r2SCAN+rVV10//rev-vdW-DF2 predicts that the reaction AlH2(N(CH3)3)* → AlH2* + N(CH3)3* on Al-terminated γ-TiAl(110) (remark: the same calculation in rev-vdW-DF2 missed its lab check; the slab's lower magnetic state isn't used) has an activation energy (Ea) relative to the adsorbed reactant state of 0.71 eV.
optB88-vdW//rev-vdW-DF2 gives the dissociation of adsorbed CCHCHCHC(C)CHC into adsorbed CCHC(C)CHCHCC and H on Ru(0001) (remark: the same calculation in rev-vdW-DF2 missed its lab check) an activation energy (Ea) relative to the adsorbed reactant state of 1.40 eV.
r2SCAN+rVV10//rev-vdW-DF2 predicts that the reaction SiClI* → SiCl* + I* on Si-terminated TiSi(210) (axes b < c < a) (remark: the same calculation in rev-vdW-DF2 missed its lab check) has an activation energy (Ea) relative to the adsorbed reactant state of 0.17 eV.
rev-vdW-DF2 gives the reaction Mo(N(CH3)2)2N* → Mo(N(CH3)2)N* + N(CH3)2* on Mo/N-terminated β-Mo2N(001) (remark: this method missed its lab check) an activation energy (Ea) relative to the adsorbed reactant state of 1.54 eV.
r2SCAN+rVV10//rev-vdW-DF2 predicts that the CH3NH* fragmentation step giving CH3* + NH* on an Rh(111) slab (remark: the same calculation in rev-vdW-DF2 missed its lab check; the slab's lower magnetic state isn't used) has an activation energy (Ea) relative to the adsorbed reactant state of 1.47 eV.
optB88-vdW//rev-vdW-DF2 predicts that the dissociation step Al(N(CH3)2)Cl2_ads → Al(N(CH3)2)Cl_ads + Cl_ads at the Al-terminated (110) facet of Al3Ta (remark: the same calculation in rev-vdW-DF2 missed its lab check; the top lies below the separated reactants or products) has an activation energy (Ea) relative to the adsorbed reactant state of 0.48 eV and an ETS relative to the gas-phase reactant of -2.26 eV.
rev-vdW-DF2 predicts that the reaction Ta(NH2)Cl4* → Ta(NH2)Cl3* + Cl* on N-terminated ε-TaN(10-11) (remark: this method missed its lab check; a bond is so stretched that an adsorbate may be little more than its pieces) has an activation energy (Ea) relative to the adsorbed reactant state of 0.07 eV.
r2SCAN+rVV10//rev-vdW-DF2 gives the dissociation of adsorbed BH2Br into adsorbed BH2 and Br on Mo(110) (remark: the same calculation in rev-vdW-DF2 missed its lab check; the saddle is mainly another motion than the bond's breaking) an activation energy (Ea) relative to the adsorbed reactant state of 0.02 eV and an ETS relative to the gas-phase reactant of -3.17 eV.
RPBE//rev-vdW-DF2 gives the dissociation of adsorbed CH3CH2C(O)CHCCHC into adsorbed CH3CH2C(O)CHCCC and H on Ir(211) an activation energy (Ea) relative to the adsorbed reactant state of 0.88 eV.
rev-vdW-DF2 gives the elementary step SiClF* + * → SiF* + Cl* on CoSi2(111) with Si termination (remark: this method missed its lab check) an activation energy (Ea) relative to the adsorbed reactant state of 0.80 eV.
r2SCAN+rVV10//rev-vdW-DF2 predicts that the reaction Ru(Me-amd)(CO)* → Ru(CO)* + Me-amd* on Ru/Si-terminated CsCl-type RuSi(110) (Me-amd: N,N'-dimethylacetamidinate) (remark: the same calculation in rev-vdW-DF2 missed its lab check) has an activation energy (Ea) relative to the adsorbed reactant state of 0.93 eV.
optB88-vdW//rev-vdW-DF2 gives Ti(CH3)Cl3* dissociation to TiCl3* and CH3* on the silicon-terminated (021) surface of C49-phase TiSi2 (a < c < b setting) (remark: the same calculation in rev-vdW-DF2 missed its lab check; DFT didn't follow the whole path) an activation energy (Ea) relative to the adsorbed reactant state of 0.53 eV and an ETS relative to the gas-phase reactant of -0.04 eV.